Computed values

formula	symmetry	system	functional	remark	result	measured
CaY2Pd	P4/mmm, #123	scandium replacing yttrium, 1 out of 16	SOGGA	-	N(E) within ~0.4 eV of E_F 1.149 states/eV per atom	-
La3Co2Ge4	C2/m, #12	-	DFT-PBEsol	-	bulk modulus 91 GPa	-
In2GaPSb2	I-4m2, #119	(1 0 0) facet, film 6.6 angstroms in thickness	r2SCAN+SOC	-	electron affinity χ 4.48 eV	-
TiSn3S8	P3m1, #156	iodine replacing sulfur (site 7 of 8), 1 out of 24	r2SCAN+rVV10	-	energy of substitution 0.76 eV	-
Sc5RhAg4	P4/mmm	-	MACE-MPA-0 (machine-learned potential)	-	lowest optical-branch frequency at the BZ center (negative for an imaginary mode) 43.68 cm⁻¹	-
Bi2Ge3O9	P63/m	-	DFT-HSE06	doubtful: it includes the strain energy of another functional's geometry	formation enthalpy -1.54 eV/atom	-
BNbO4	F-43m, #216	(1 1 0) facet, film 8.1 angstroms in thickness	SevenNet-l3i5 (machine-learned potential)	-	surface energy 1.84 J m⁻²	-
RuSbAs	P21/c, #14	(0 1 0) facet, film 12.8 angstroms in thickness	HISS+SOC	-	calculated E_g (direct) 0.880 eV	-
HfTiVSe6	Cm, #8	two-dimensional structure, 2 layers thick	vdW-DF-cx	-	N(E) within ~0.2 eV of E_F 0.505 states/eV per atom; spin polarization P close to the Fermi level 81.03 %; maximum spin magnetic moment on a single atom 1.287 μ_B	-
VHf2NbC4	C2/m, #12	(0 1 0) facet, film 6.3 angstroms in thickness	DFT-HSE06	-	work function Φ 3.48 eV	-
tellurantimony (diantimony tritelluride)	-	palladium replacing antimony, 1 out of 14	r2SCAN+D3(BJ)	-	energy of substitution 0.28 eV	-
NaYSSe	R3m	(11-20) surface, 8.0 Å film	HISS	-	electron affinity χ 2.25 eV	-
NbSe2Cl2	P-1, #2	two-dimensional structure, 2 layers thick	HSE12	-	electron effective mass 3.24 m_e	-
RhBi2	P21/c, #14	(0 1 0) facet, film 13.6 angstroms in thickness	DFT-HSE06	-	calculated bandgap energy 0.00 eV	bulk RhBi2 (phase not stated): band gap 0 eV (a metal, no gap)
IrTe6Br3	R-3c	Pd substituting for Ir, 1 in 4	TASK	-	calculated largest gap near E_F 1.287 eV; calculated highest occupied to lowest unoccupied eigenvalue gap 0.000 eV	-
MnCoGe	P63/mmc, #194	(10-10) facet, film 3.5 angstroms in thickness	DFT (LDA)	doubtful: it includes the strain energy of another functional's geometry	surface energy 2.46 J m⁻²	-
Cu2MoCl6	R3, #146	two-dimensional structure, 2 layers thick	r2SCAN+D3(BJ)	-	energy of cleavage 0.32 J m⁻²	-
Mn2FeSn	F-43m, #216	(1 1 0) facet, film 8.4 angstroms in thickness	DFT-r2SCAN	-	work function Φ 4.35 eV	-
Sc8Te11Se	C2, #5	-	DFT-r2SCAN	-	harmonic average of the effective mass of holes over crystal directions 0.246 m_e; alloy formation enthalpy from the Fddd parent compounds Sc2Te3 and Sc2Se3 6.135 meV atom⁻¹	-
TiMnO4	P21/c	neutral Mn vacancy, 36-atom cell	DFT-r2SCAN	-	calculated largest gap near E_F 0.695 eV; calculated highest occupied to lowest unoccupied eigenvalue gap 0.000 eV	-
Cr2Pd5Pt	I4/mmm	-	DFT-r2SCAN	not the ground state	alloy formation enthalpy from the Pm-3m parent compounds CrPt3 and CrPd3 -8.843 meV atom⁻¹; ν (Hill average) 0.332; polycrystalline longitudinal elastic wave velocity v_l 4.694 km/s; transverse sound velocity v_t of the polycrystalline aggregate 2.352 km/s; θ_D from the mean sound velocity 320.5 K	-
FePt5	P-62m, #189	(10-10) facet, film 4.1 angstroms in thickness	HSE03	doubtful	spin polarization P close to the Fermi level -36.46 %	-
TaNbN2	P-62m, #189	(10-10) facet, film 5.9 angstroms in thickness	r2SCAN+SOC	-	work function Φ 4.30 eV	-
Mg2YAg	F-43m, #216	neutral silver monovacancy, 32-atom host supercell, chemical potentials taken from the elemental phases	DFT-r2SCAN	-	E_f 1.78 eV	-
ZrTiMo2C4	C2/m, #12	(0 1 0) facet, film 6.2 angstroms in thickness	DFT-r2SCAN	doubtful: it includes the strain energy of another functional's geometry	surface energy 2.95 J m⁻²	-
Mg3ZnSi4N8	C2, #5	-	DFT-HSE06	-	alloy formation enthalpy from the I-42d parent compounds ZnSiN2 and MgSiN2 -1.848 meV atom⁻¹	-
Ti2NbZn	P4/mmm, #123	neutral zinc antisite on the titanium site, 32-atom host supercell, chemical potentials taken from the elemental phases	PET-OMat-S (machine-learned potential)	-	E_f 0.14 eV	-
La3Ga3Al8	Immm, #71	zinc replacing gallium (12-fold site), 1 out of 9	DFT-HSE06	-	N(E) within ~0.4 eV of E_F 0.265 states/eV per atom	-
YZrCo2	P4/mmm, #123	(1 1 0) facet, film 6.8 angstroms in thickness	DFT-r2SCAN	doubtful: it includes the strain energy of another functional's geometry	surface energy 1.66 J m⁻²	-
BiInSe3	Pnma, #62	(1 0 0) facet, film 4.9 angstroms in thickness	HISS	-	calculated E_g (direct) 1.796 eV	-
Zr3RuRh2	P-3m1	Hf substituting for Zr (next to 5 Rh and 3 Ru), 1 in 18	SevenNet-0 (machine-learned potential)	-	energy of substitution -0.31 eV	-
Ta2NbWS8	Pmm2, #25	neutral tungsten antisite on the tantalum site (site 1 of 2), 24-atom host supercell, chemical potentials taken from the elemental phases	r2SCAN+D3(BJ)	-	E_f 0.89 eV	-